{"compound": "Nb3TaCN3", "space_group": "Pmm2", "method": "PET-OMat-S (machine-learned potential)", "remark": "without LO-TO splitting", "ω_max(Γ) [cm⁻¹]": 648}
{"compound": "Li3Bi", "space_group": "P63/mmc", "system": "+2.4% uniaxial strain along [11-20]", "method": "DFT (PBEsol)", "remark": "without LO-TO splitting", "ω_max(Γ) [cm⁻¹]": 405}
{"compound": "epsilon-elemental iron", "system": "+3% axial strain along [112̄0] at fixed cross-section", "method": "DFT (PBE)", "remark": "doubtful; without LO-TO splitting", "ω_max(Γ) [cm⁻¹]": 312}
{"compound": "trigonal CdSeTeZn", "space_group": "P3m1, trigonal", "system": "ε_biax = +1% in the (0001) plane", "method": "PET-OMat-S (machine-learned potential)", "remark": "without LO-TO splitting", "ω_max(Γ) [cm⁻¹]": 170}